Calculated properties

With HSE06 ΔSCF on r2SCAN geometries, we obtain for a metal with a share of the trapped electrons at an O vacancy (charge 0) in amorphous indium gallium zinc oxide with an atomic ratio of In:Ga:Zn = 3:2:1 (remark: not checked against measurements; a learned potential made the glass; some sites aren't minima in HSE06; some sites include a lasting rearrangement of the glass) a core-level Ga 2p binding-energy shift (relative to its element's mean in the defect-free film, mean over 19 sites where that is Ga) of -0.52 eV, a core-level Ga 2p binding-energy shift (relative to its element's mean in the defect-free film, lowest of 19 sites where that is Ga) of -0.82 eV, a core-level Ga 2p binding-energy shift (relative to its element's mean in the defect-free film, highest of 19 sites where that is Ga) of -0.03 eV and a scatter (1σ) of the core-level Ga 2p binding-energy shift (over 19 sites where that is Ga) of 0.22 eV. With r2SCAN ΔSCF on HSE06 geometries, we obtain for a Ga atom (bonded to 3 N at 1.93 to 1.94 Å; 2.0 Å from the defect's centre; 3.6 Å into the GaN from the interface at the Ga face (0001) of GaN) at an N vacancy (charge +1; 4.2 Å into the GaN from the interface at the Ga face (0001) of GaN) in a stack of fully strained Al0.25Ga0.75N on (0001) GaN (remark: atoms' shifts narrowly missed their lab check; one small model of the interface; the alloy is an ordered stand-in) a core-level Ga 2p binding-energy shift (relative to the mean line inside the GaN without the defect) of 0.55 eV. Calculations on a Ga atom (with a share of the trapped electrons; neighbours O at 1.92, 1.92 and 1.98 Å; nearest metal Zn at 2.62 Å; 3.78 Å from the defect) at an O vacancy holding one H (charge -1; as H on metal; the missing O was bonded to 4 Zn; nearest metals Zn at 1.7 Å, Zn at 2.0 Å, Zn at 2.3 Å, Zn at 2.7 Å and Zn at 3.3 Å) in amorphous Ga-Zn mixed oxide with a molar Ga-to-Zn ratio of 1:2 with LAK ΔSCF on r2SCAN geometries (remark: not checked against measurements; a learned potential made the glass; it may ionize in a larger cell; metals trap two of the electrons, and in HSE06 such forms are almost never as stable as charge +1; includes a lasting rearrangement of the glass; without the cell's charged background, about 0.2 eV higher per unit of positive charge) yield a core-level Ga 2p binding-energy shift (relative to its element's mean in the defect-free film) of -1.14 eV. With HSE06 ΔSCF on r2SCAN geometries, we obtain for a Ga atom (with a share of the trapped electrons; neighbours O at 1.86, 1.88 and 2.12 Å; nearest metal Ga at 2.37 Å; 1.75 Å from the defect) at an O vacancy with one H 3.0 Å away (charge -1; as H on metal; the missing O was bonded to 3 Ga; the metals nearest to the vacant site are Ga at 1.0 Å, Ga at 1.8 Å, Ga at 2.5 Å, Ga at 3.0 Å and Ga at 3.2 Å) in non-crystalline Ga2O3 (remark: not checked against measurements; a learned potential made the glass; metals trap two of the electrons; includes a lasting rearrangement of the glass; without the cell's charged background, about 0.2 eV higher per unit of positive charge) a core-level Ga 2p binding-energy shift (relative to its element's mean in the defect-free film) of -0.37 eV. Calculations on Ag at the Ga position (Ag_Ga) in zinc blende gallium monoarsenide (F-43m, #216) (charge -2, atom: Ga with 4 As at 2.40 to 2.47 Å, 4.0 Å from the defect) with HSE06 ΔSCF on r2SCAN geometries (remark: such values missed their lab check, which had only other elements; one k-point can split like atoms by about 0.3 eV) yield a core-level Ga 2p binding-energy shift (relative to the perfect crystal) of -0.57 eV. Calculations on a Ga atom (with a share of the trapped electrons; neighbours O at 1.84, 1.93 and 2.10 Å; nearest metal Ga at 2.49 Å; 1.67 Å from the defect) at an O vacancy (charge 0; the missing O was bonded to 3 Ga; nearest metals Ga at 1.2 Å, Ga at 1.7 Å, Ga at 2.6 Å, Ga at 3.1 Å and Ga at 3.1 Å) in amorphous Ga-Zn oxide (Ga:Zn = 5:1) with HSE06 ΔSCF on r2SCAN geometries (remark: not checked against measurements; a learned potential made the glass; includes a lasting rearrangement of the glass) yield a core-level Ga 2p binding-energy shift (relative to its element's mean in the defect-free film) of -0.25 eV. With HSE06 ΔSCF on r2SCAN geometries, we obtain for a Ga atom (neighbours O at 1.81, 1.87, 1.92, 2.08 and 2.08 Å; nearest metal In at 3.06 Å; 2.73 Å from the defect) at interstitial H (charge +1; as a hydroxyl; nearest metals In at 2.5 Å, In at 2.5 Å, In at 2.7 Å, Ga at 2.7 Å and Ga at 2.7 Å) in amorphous In-Ga oxide (In:Ga = 1:2) (remark: not checked against measurements; a learned potential made the glass; without the cell's charged background, about 0.2 eV higher per unit of positive charge) a core-level Ga 2p binding-energy shift (relative to its element's mean in the defect-free film) of 0.10 eV. Calculations on Ga on In's site next to Mo on In's site in bixbyite In2O3 (Ia-3) (charge +3, on the In site with 6 O at 2.13 to 2.23 Å, atom: Ga with 5 O at 1.94 to 2.06 Å, part of the defect) with HSE06 ΔSCF on r2SCAN geometries (remark: such values missed their lab check, which had only other elements) yield a core-level Ga 2p binding-energy shift (relative to Ga on In's site at charge 0) of 1.11 eV. With LAK ΔSCF on r2SCAN geometries, we obtain for a Ga atom (with a share of the trapped electrons; neighbours O at 1.87, 1.92 and 1.93 Å; nearest metal Ga at 2.50 Å; 1.6 Å from the defect) at an O vacancy with one H 2.2 Å away (charge -1; as H on metal; the missing O was bonded to 3 Ga; the metals nearest to the vacant site are Ga at 1.6 Å, Ga at 1.6 Å, Ga at 2.5 Å, Ga at 3.2 Å and Ga at 3.3 Å) in amorphous In-Ga-Zn oxide (In:Ga:Zn = 1:3:2) (remark: not checked against measurements; a learned potential made the glass; metals trap two of the electrons, and in HSE06 such forms are almost never as stable as charge +1; without the cell's charged background, about 0.2 eV higher per unit of positive charge) a core-level Ga 2p binding-energy shift (relative to its element's mean in the defect-free film) of 0.04 eV. Calculations on a Ga atom (with a share of the trapped electrons; neighbours O at 1.84, 1.85 and 1.95 Å; nearest metal Ga at 2.43 Å; 1.62 Å from the defect) at an O vacancy (charge 0; the missing O was bonded to 2 Ga and 2 Zn; nearest metals Ga at 1.6 Å, Ga at 1.8 Å, Zn at 2.5 Å, Zn at 2.6 Å and Zn at 2.8 Å) in amorphous Ga-Zn mixed oxide with a molar Ga-to-Zn ratio of 2:1 with HSE06 ΔSCF on r2SCAN geometries (remark: not checked against measurements; a learned potential made the glass) yield a core-level Ga 2p binding-energy shift (relative to its element's mean in the defect-free film) of -0.69 eV. With PBEsol ΔSCF on HSE06 geometries, we obtain for a Ga atom (bonded to 3 N at 1.95 to 2.02 Å; 1.8 Å from the defect's centre; 4.0 Å into the Al0.25Ga0.75N from the interface at the N face (000-1) of Al0.25Ga0.75N) at an N vacancy (charge -1; 3.3 Å into the Al0.25Ga0.75N from the interface at the N face (000-1) of Al0.25Ga0.75N) in a stack of Si3N4/Al0.25Ga0.75N structure with polar interfaces (remark: atoms' shifts narrowly missed their lab check; one small model of the interface) a core-level Ga 2p binding-energy shift (relative to the mean line inside the Al0.25Ga0.75N without the defect) of -0.38 eV, an initial-state part of the Ga 2p shift (relative to the mean line inside the Al0.25Ga0.75N without the defect) of 0.06 eV and a final-state (screening) part of the Ga 2p shift (relative to the mean line inside the Al0.25Ga0.75N without the defect) of -0.44 eV. Calculations on a Ga atom (neighbours O at 1.81, 1.81 and 1.84 Å; H at 1.57 Å; nearest metal Ga at 3.01 Å; 1.57 Å from the defect) at interstitial H (charge -1; as H on metal; nearest metals Ga at 1.6 Å, Ga at 1.8 Å, Zn at 2.8 Å, Ga at 3.1 Å and In at 3.2 Å) in amorphous indium gallium zinc oxide with an atomic ratio of In:Ga:Zn = 1:4:1 with HSE06 ΔSCF on r2SCAN geometries (remark: not checked against measurements; a learned potential made the glass; usually not the lowest form at this charge; without the cell's charged background, about 0.2 eV higher per unit of positive charge) yield a core-level Ga 2p binding-energy shift (relative to its element's mean in the defect-free film) of -0.36 eV. With HSE06 ΔSCF on r2SCAN geometries, we obtain for a metal with a share of the trapped electrons at interstitial H (charge -1; with two electrons trapped on metals) in amorphous InGaZnO4 of low density (5.24 g/cm³) (remark: not checked against measurements; a learned potential made the glass; without the cell's charged background, about 0.2 eV higher per unit of positive charge; most sites include a lasting rearrangement of the glass; most sites are probably less stable than at charge +1) a core-level Ga 2p binding-energy shift (relative to its element's mean in the defect-free film, mean over 11 sites where that is Ga) of -0.40 eV, a core-level Ga 2p binding-energy shift (relative to its element's mean in the defect-free film, lowest of 11 sites where that is Ga) of -0.77 eV and a core-level Ga 2p binding-energy shift (relative to its element's mean in the defect-free film, highest of 11 sites where that is Ga) of -0.16 eV. Calculations on a Ga atom (with a share of the trapped electrons; neighbours O at 1.86, 1.88 and 1.92 Å; nearest metal Ga at 2.59 Å; 1.59 Å from the defect) at an O vacancy (charge 0; the missing O was bonded to 3 Ga; nearest metals Ga at 1.4 Å, Ga at 1.6 Å, Ga at 2.8 Å, Ga at 3.2 Å and Ga at 3.4 Å) in amorphous In-Ga mixed oxide with a molar In-to-Ga ratio of 1:5 with LAK ΔSCF on r2SCAN geometries (remark: not checked against measurements; a learned potential made the glass) yield a core-level Ga 2p binding-energy shift (relative to its element's mean in the defect-free film) of -0.55 eV. With r2SCAN ΔSCF, we obtain for a Ga atom (neighbours O at 1.79, 1.84, 1.84 and 1.89 Å; nearest metal Ga at 3.00 Å; 3.64 Å from the defect) at an O vacancy (charge +2; the missing O was bonded to 1 Ga and 3 Zn; nearest metals Zn at 1.7 Å, Ga at 2.3 Å, Ga at 2.6 Å, Zn at 2.8 Å and Zn at 2.8 Å) in amorphous indium gallium zinc oxide with an atomic ratio of In:Ga:Zn = 1:3:6 (remark: not checked against measurements; a learned potential made the glass; includes a lasting rearrangement of the glass; without the cell's charged background, about 0.2 eV higher per unit of positive charge) a core-level Ga 2p binding-energy shift (relative to its element's mean in the defect-free film) of -0.18 eV. Calculations on a Ga atom (bonded to 2 N at 1.95 to 1.98 Å and 1 Si at 2.44 Å; 2.3 Å from the defect's centre; 0.3 Å into the GaN from the interface at the Ga face (0001) of GaN) at an N vacancy (charge +1; 1.3 Å into the GaN from the interface at the Ga face (0001) of GaN) in a stack of SiO2 on the polar faces of GaN with PBEsol ΔSCF on HSE06 geometries (remark: atoms' shifts narrowly missed their lab check; one small model of the interface; atoms move off their sites) yield a core-level Ga 2p binding-energy shift (relative to the same atom without the defect) of 0.90 eV, an initial-state part of the Ga 2p shift (relative to the same atom without the defect) of 1.20 eV and a final-state (screening) part of the Ga 2p shift (relative to the same atom without the defect) of -0.30 eV. Calculations on a Ga atom (bonded to 4 O at 1.85 to 1.89 Å and 1 F at 2.17 Å; bonded to the added F; 3.6 Å into the amorphous In3GaZn2O8 from the interface) at an O vacancy with added F (charge +1; 2.8 Å into the amorphous In3GaZn2O8 from the interface) in a stack of a-HfO2 on a-In3GaZn2O8 with r2SCAN ΔSCF on HSE06 geometries (remark: atoms' shifts narrowly missed their lab check; one small model of the interface) yield a core-level Ga 2p binding-energy shift (relative to the mean line inside the amorphous In3GaZn2O8 without the defect) of 0.75 eV. Calculations on a Ga atom (bonded to 1 O at 2.08 Å and 2 As at 2.62 to 2.66 Å; 0.0 Å from the defect's centre; 0.1 Å into the GaAs from the interface) at a Ga dangling bond (backed by two As and one O) (charge -1; 0.1 Å into the GaAs from the interface) in a stack of Al2O3 on Ga-terminated GaAs(001) with r2SCAN ΔSCF on HSE06 geometries (remark: atoms' shifts narrowly missed their lab check; one small model of the interface) yield a core-level Ga 2p binding-energy shift (relative to the same atom without the defect) of -1.11 eV. Calculations on a Ga atom (bonded to 3 N at 1.89 to 1.91 Å and 1 Cl at 2.40 Å; bonded to the added Cl; 1.2 Å into the GaN from the interface at the Ga face (0001) of GaN) at a Ga dangling bond (backed by three N) with added Cl (charge +2; at the interface at the Ga face (0001) of GaN) in a stack of Al2SiO5/GaN(0001) with PBEsol ΔSCF on HSE06 geometries (remark: atoms' shifts narrowly missed their lab check; one small model of the interface; includes a wider rearrangement of the stack; atoms move off their sites) yield a core-level Ga 2p binding-energy shift (relative to the same atom without the defect) of 1.39 eV, an initial-state part of the Ga 2p shift (relative to the same atom without the defect) of 1.38 eV and a final-state (screening) part of the Ga 2p shift (relative to the same atom without the defect) of 0.01 eV. Calculations on a Ga atom (neighbours O at 1.87, 1.90, 1.91, 1.92 and 2.30 Å; nearest metal Zn at 2.75 Å) in amorphous Ga-Zn oxide (Ga:Zn = 1:5) (defect-free, quenched sample 7) with LAK ΔSCF on r2SCAN geometries (remark: not checked against measurements; a learned potential made the glass) yield a core-level Ga 2p binding-energy shift (relative to its element's mean in the defect-free film) of 0.21 eV. With LAK ΔSCF on r2SCAN geometries, we obtain for the metal atom (of those within 4 Å) whose 1s level changes most at interstitial H (charge +1) in amorphous indium gallium zinc oxide with an atomic ratio of In:Ga:Zn = 3:1:1 (remark: not checked against measurements; a learned potential made the glass; without the cell's charged background, about 0.2 eV higher per unit of positive charge) a core-level Ga 2p binding-energy shift (relative to its element's mean in the defect-free film, mean over 4 sites where that is Ga) of 0.16 eV, a core-level Ga 2p binding-energy shift (relative to its element's mean in the defect-free film, lowest of 4 sites where that is Ga) of 0.02 eV and a core-level Ga 2p binding-energy shift (relative to its element's mean in the defect-free film, highest of 4 sites where that is Ga) of 0.28 eV. With r2SCAN ΔSCF on HSE06 geometries, we obtain for a Ga atom (bonded to 6 O at 1.89 to 2.29 Å; 3.3 Å from the defect's centre; 0.2 Å into the amorphous InGaZn4O7 from the interface) at an O vacancy with added NH (charge +6; 1.6 Å into the amorphous InGaZn4O7 from the interface) in a stack of amorphous HfO2 on amorphous InGaZn4O7 (remark: atoms' shifts narrowly missed their lab check; one small model of the interface; includes a wider rearrangement of the stack; an unsure alignment; atoms move off their sites; the passivant doesn't stay bonded at the defect) a core-level Ga 2p binding-energy shift (relative to the mean line inside the amorphous InGaZn4O7 without the defect) of 0.25 eV. Calculations on a Ga atom (with a share of the trapped electrons; neighbours O at 1.85, 1.85 and 1.88 Å; nearest metal In at 2.64 Å; 2.77 Å from the defect) at interstitial H (charge -1; as a hydroxyl; nearest metals In at 2.5 Å, In at 2.7 Å, In at 2.7 Å, In at 2.7 Å and In at 2.8 Å) in amorphous In-Ga oxide (In:Ga = 2:1) with LAK ΔSCF on r2SCAN geometries (remark: not checked against measurements; a learned potential made the glass; metals trap two of the electrons, and in HSE06 such forms are almost never as stable as charge +1; includes a lasting rearrangement of the glass; without the cell's charged background, about 0.2 eV higher per unit of positive charge) yield a core-level Ga 2p binding-energy shift (relative to its element's mean in the defect-free film) of -0.28 eV. With PBEsol ΔSCF on r2SCAN geometries, we obtain for a N–vacancy defect pair (N_P–Va_P) in zinc blende gallium monophosphide (charge -1, atom: Ga with 1 N at 2.08 Å, 2 P at 2.44 to 2.60 Å and 1 Ga at 2.84 Å, 2.1 Å from the defect) (remark: such values missed their lab check, which had only other elements; one k-point can split like atoms by about 0.3 eV) a core-level Ga 2p binding-energy shift (relative to the perfect crystal) of -0.45 eV.